{"compound": "hexagonal HfMoNi₆", "space_group": "P6̄m2", "system": "Mn incorporated on the Ni sublattice (site 1 of 2), 1 in 18", "method": "hybrid DFT (HSE06)", "energy of substitution [eV]": 2.46}
{"compound": "orthorhombic PtSi₂", "space_group": "Pnnm", "system": "Ir incorporated on the Pt sublattice, 1 in 8", "method": "DFT-PBEsol", "energy of substitution [eV]": 0.08}